{"formula": "WC", "sg": "P-6m2", "case": "Au migration by the vacancy mechanism, on W's site, paired with a vacancy of W, rich limits set by the pure elements or spontaneous vacancies, ignoring other compounds", "xc": "r²SCAN", "remark": "this method missed its lab check; diffusion in real samples may be far faster", "activation energy of diffusion with equilibrium vacancies (W-rich) [eV]": 9.58, "activation energy of diffusion with equilibrium vacancies (C-rich) [eV]": 9.12}
{"formula": "trigonal Ni2Al3", "sg": "P-3m1", "case": "Re diffusion via vacancies, on Ni's site, paired with a vacancy of Ni, rich limits set by the pure elements or spontaneous vacancies, ignoring other compounds", "xc": "optB86b-vdW on r2SCAN geometries", "remark": "the same calculation in r2SCAN missed its lab check; diffusion in real samples may be far faster", "activation energy of diffusion with equilibrium vacancies (Ni-rich) [eV]": 4.16, "activation energy of diffusion with equilibrium vacancies (Al-rich) [eV]": 2.62}
{"formula": "cubic ScAl", "sg": "Pm-3m", "case": "Hf diffusion via vacancies, on Sc's site, paired with a vacancy of Sc, rich limits set by the pure elements or spontaneous vacancies, ignoring other compounds", "xc": "RPBE on r2SCAN geometries", "remark": "the same calculation in r2SCAN missed its lab check; the whole cell distorts, so it may depend on the cell's size; diffusion in real samples may be far faster", "activation energy of diffusion with equilibrium vacancies (Sc-rich) [eV]": 2.47, "activation energy of diffusion with equilibrium vacancies (Al-rich) [eV]": 1.60}
{"formula": "orthorhombic TiSi2", "sg": "Cmcm", "case": "Al diffusion via vacancies, on Si's site, paired with a vacancy of Si, axes a < c < b, rich limits set by the pure elements or spontaneous vacancies, ignoring other compounds", "xc": "PBEsol on r2SCAN geometries", "remark": "the same calculation in r2SCAN missed its lab check; diffusion in real samples may be far faster", "activation energy of diffusion with equilibrium vacancies (Ti-rich) [eV]": 0.82, "activation energy of diffusion with equilibrium vacancies (Si-rich) [eV]": 1.83}
{"formula": "ZrC", "sg": "Fm-3m", "case": "Nb migration by the vacancy mechanism, on Zr's site, paired with a vacancy of Zr, rich limits set by the pure elements or spontaneous vacancies, ignoring other compounds", "xc": "r²SCAN", "remark": "this method missed its lab check; a lower path may be missing; may be too low, as another hop didn't converge; diffusion in real samples may be far faster", "activation energy of diffusion with equilibrium vacancies (Zr-rich) [eV]": 12.51, "activation energy of diffusion with equilibrium vacancies (C-rich) [eV]": 11.37}
{"formula": "Ru2Al3", "sg": "I4/mmm", "case": "Bi migration by the vacancy mechanism, starting from Bi on Ru's site and a vacancy of Ru, whose lowest pair has Bi moved to Al's site, rich limits set by the pure elements or spontaneous vacancies, ignoring other compounds", "xc": "optB86b-vdW on r2SCAN geometries", "remark": "the same calculation in r2SCAN missed its lab check; an upper bound; diffusion in real samples may be far faster", "activation energy of diffusion with equilibrium vacancies (Ru-rich) [eV]": 5.09, "activation energy of diffusion with equilibrium vacancies (Al-rich) [eV]": 3.42}
{"formula": "hexagonal TaN", "sg": "P-62m", "case": "Ge diffusion via vacancies, on Ta's site, paired with a vacancy of Ta, rich limits set by the pure elements or spontaneous vacancies, ignoring other compounds", "xc": "RPBE on r2SCAN geometries", "remark": "the same calculation in r2SCAN missed its lab check; may not be converged with the cell's size; a structure wasn't relaxed in its final electronic state; diffusion in real samples may be far faster", "activation energy of diffusion with equilibrium vacancies (Ta-rich) [eV]": 6.16, "activation energy of diffusion with equilibrium vacancies (N-rich) [eV]": 4.20}
{"formula": "trigonal Ta2C", "sg": "P-3m1", "case": "Zn diffusion via vacancies, on Ta's site, paired with a vacancy of Ta, rich limits set by the pure elements or spontaneous vacancies, ignoring other compounds", "xc": "PBEsol on r2SCAN geometries", "remark": "the same calculation in r2SCAN missed its lab check; diffusion in real samples may be far faster", "activation energy of diffusion with equilibrium vacancies (Ta-rich) [eV]": 8.42, "activation energy of diffusion with equilibrium vacancies (C-rich) [eV]": 7.42}